According to ωB97X-D3(BJ), gaseous NbBr3⁺ (doublet, cation of: niobium tribromide) has a harmonic wave number ν̃ of vibration 1 of 6 in order of increasing energy of 33 cm^-1, a harmonic wave number ν̃ of vibration 2 of 6 in order of increasing energy of 70 cm^-1, a harmonic wave number ν̃ of vibration 3 of 6 in order of increasing energy of 71 cm^-1, a harmonic wave number ν̃ of vibration 4 of 6 in order of increasing energy of 286 cm^-1, a harmonic wave number ν̃ of vibration 5 of 6 in order of increasing energy of 400 cm^-1 and a harmonic wave number ν̃ of vibration 6 of 6 in order of increasing energy of 400 cm^-1.

According to PBEsol (partly with r2SCAN force constants) + T-matrix and Boltzmann transport, a selenium atom occupying an oxygen lattice site in IGZO (ZnInGaO$_{4}$) (R3m, No. 160) (ordered model, (1 Ga + 3 Zn)-coordinated O site, neutral, 1e20 defects/cm³, averaged over directions) (remark: the same calculation in r2SCAN missed its lab check; the real, disordered material conducts heat much less well; probably a little high, from the phonon mesh) has a drop in κ$_{lat}$ at T = 300 K of 22 % and a Δ(1/κ) at 300 K of 12 m K/kW.

According to ωB97X-D3(BJ), gaseous WCl5(C2H4)⁻ (triplet, anion of: pentachloro(ethylene)tungsten) has a minimum W–Cl distance between central atom and ligand of 2.342 Å, a longest centre–ligand distance r$_{max}$(W–Cl) of 2.366 Å, a central atom–ligand distance d(W–C) of 2.555 Å, a smallest C2H4-W-Cl angle of 85 degrees, a largest C2H4-W-Cl angle of 180 degrees and a smallest chlorine–tungsten–chlorine angle of 89 degrees.

According to B2GP-PLYP-D3(BJ)//ωB97X-D3(BJ), the dissociative attachment of a free electron to AlHF (gas phase, products AlH⁻ and F) (remark: not checked against measurements) has a thermochemical threshold E$_{th}$(0 K) of 5.19 eV.

According to scalar-relativistic ωB97M-V, a two-atom system of uncharged Ca and Cu in free space (lowest electronic state found, head-on collision, by centre-of-mass energy) (remark: not checked against measurements) has a minimum approach distance at an energy of 1 eV of 1.922 Å, a minimum approach distance at an energy of 3 eV of 1.733 Å, a minimum approach distance at an energy of 10 eV of 1.454 Å, a minimum approach distance at an energy of 30 eV of 1.200 Å, a minimum approach distance at an energy of 100 eV of 0.931 Å and a minimum approach distance at an energy of 300 eV of 0.707 Å.

At the HSE06 on r2SCAN geometries level, an O atom (neighbours Ga at 1.85 Å (which has 4 O), Zn at 1.93 Å (4 O), Zn at 1.95 Å (3 O); 3.22 Å from the defect) at an O vacancy (charge +1; the missing O was bonded to 4 Zn; nearest metals Zn at 1.8 Å, Zn at 1.9 Å, Zn at 2.0 Å, Zn at 2.3 Å and Ga at 3.5 Å) in amorphous In-Ga-Zn oxide (In:Ga:Zn = 1:1:4) (remark: not checked against measurements; a learned potential made the glass; this form is never the stable one in HSE06) shows a ¹⁷O isotropic hyperfine coupling constant of -14.8 MHz, a ¹⁷O HFC tensor principal value of least magnitude of -5.2 MHz, a ¹⁷O hyperfine coupling A$_{yy}$ (intermediate-magnitude principal value) of -5.3 MHz and a ¹⁷O hyperfine tensor eigenvalue of greatest magnitude of -33.8 MHz.

According to HSE, H interstitial close to the Ge(001)/GeO$_{2}$ interface (4.2 Å into the Ge from interface 1, bonded to 2 Ge at charge +1, bonded to 1 Ge at charge -1, Fermi level at the VBM of Ge, against H2 molecules) (remark: one site in one model; not checked against measurements) has a formation energy for a defect charge of +1 of 1.17 eV and a formation energy for a defect charge of 0 of 1.55 eV.

At the PBEsol with a finer k-mesh on r2SCAN+rVV10 geometries level, a shorted capacitor of tetragonal (P4mm) PbTiO3 (001) between TiN(001) electrodes (16 cation planes thick, ending in TiO2 below and PbO above, rock-salt TiN strained to fit the film, abrupt single-domain model, at the top electrode) (remark: the same calculation in r2SCAN+rVV10 missed its lab check; the electrode is strained by up to 8.1%; sensitive to the k-mesh; carriers spilled into the film in r2SCAN+rVV10, so barriers and fields reflect a pinned band edge, not the interface; includes any change in the interface's bonding) shows a Δφ$_{Bn}$ on switching P from pointing toward the electrode to pointing away from it of 0.21 eV.

According to HSE06 on r2SCAN geometries, an O atom (bonded to 2 In, 1 Ga and 1 Zn; 3.53 Å from the defect) at an O vacancy (charge 0; the missing O was bonded to 1 In, 1 Ga and 1 Zn; nearest metals Zn at 1.7 Å, In at 1.8 Å, Ga at 2.4 Å, Zn at 2.9 Å and In at 3.2 Å) in non-crystalline In–Ga–Zn oxide with [In]:[Ga]:[Zn] = 2:1:2 (remark: such values missed their lab check; a learned potential made the glass) has a ¹⁷O C_Q of -0.73 MHz.

At the scalar-relativistic LDA level, an isolated pair of neutral W atoms (lowest electronic state found, relative to the separate atoms) (remark: not checked against measurements; lacks spin-orbit coupling, which matters here) shows a pair interaction energy at an interatomic distance of 1.1 Å of 151.4 eV, a pair interaction energy at an interatomic distance of 1.2 Å of 87.59 eV, a pair interaction energy at an interatomic distance of 1.3 Å of 48.73 eV, a pair interaction energy at an interatomic distance of 1.4 Å of 24.93 eV, a pair interaction energy at an interatomic distance of 1.5 Å of 10.49 eV and a pair interaction energy at an interatomic distance of 1.6 Å of 1.933 eV.

At the r²SCAN level, an O atom (bonded to 3 Ga; 2.91 Å from the defect) at interstitial H (charge -1; as H on metal; nearest metals Ga at 1.6 Å, Ga at 2.5 Å, Ga at 2.6 Å, Ga at 2.8 Å and Ga at 3.7 Å) in amorphous Ga$_{2}$O$_{3}$ (remark: such values missed their lab check; a learned potential made the glass; usually not the lowest form at this charge; includes a lasting rearrangement of the glass) shows a ¹⁷O C_Q of 6.71 MHz and an asymmetry parameter of the nuclear quadrupole interaction of 0.61.

According to r2SCAN on rescaled PBEsol geometries, a free-standing 0.63 nm diameter [100] nanowire of Pt (Fm-3m) (8 atoms per repeat) has a N(E$_{F}$) of 2.03 states/(eV atom).